First-principles data

Mg<sub>2</sub>Ga<sub>2</sub>S<sub>5</sub> (P-3m1), (0001) surface plane by r2SCAN+rVV10 → E<sub>surf</sub> 0.13 J/m2
α-Si3N4 (P31c) by DFT (r2SCAN) → modulus of elasticity in shear 145 GPa, elastic modulus 362 GPa [expt.: Young's modulus 310 GPa (α, ceramic); Si3N4 (β, P63/m): shear modulus 123 GPa]
ordered TiGe<sub>1.5</sub>Si<sub>0.5</sub> (Pmma) by DFT (PBEsol) → 300 K nanowire resistivity for a square cross section 8 nm on a side 36.3 μΩ-cm
SrTi(BO<sub>3</sub>)<sub>2</sub> (R-3) by DFT (r2SCAN) → largest eigenvalue of κ<sub>lat</sub> (r2SCAN, phonon BTE, T = 300 K) 6.58 W m⁻¹ K⁻¹